DFT results

Within HSE06-D3(BJ)//r²SCAN+rVV10, the etch step (*O)3Si(CH3) + HF(g) + NH3(g) → (*O)2SiF(CH3) + *OH + NH3(g) (HF breaking the Si-O back bond, with NH3 as the proton's relay) on amorphous SiO₂ slab with 4.1 Si-bound CH₃ groups per nm² of surface (initial d(Si-O) = 1.61, 1.64, 1.66 Å and d(Si-C) = 1.84 Å at the reacting Si, 1.66 Å bond broken, cell area 1.45 nm²) (remark: not checked against measurements; a better way to the gas may need less; may include the release of crowding strain; one patch of a glass that a learned potential made; one site of one small amorphous model) is found to have an E_des of the gaseous product of 0.77 eV.